Q: What does r2SCAN ΔSCF on r2SCAN+rVV10 geometries give for an F atom (bonded to 3 Ru of the surface) of reacted SF4 (split into F3S (on Ru) and F (on Ru)) on adsorbate-free Ru(0001) (coverage 0.99 per nm²) (remark: its lab check passed, but had no case like this; other products may be lower)?
A: The binding energy of the F 1s photoemission line (zero at the Fermi level, calibrated using one measured line) is 683.09 eV.